Calculated properties

ScAl6BN8 in P3m1; DFT-PBEsol; formation energy -1.30 eV per atom
Al3Ga2Lu3Ni in P-62m; PBEsol+DMFT; largest lasting moment of a d shell in the paramagnet 0.010 μB; largest instantaneous moment of a d shell 1.005 μB; mass enhancement of the quasiparticles 1.029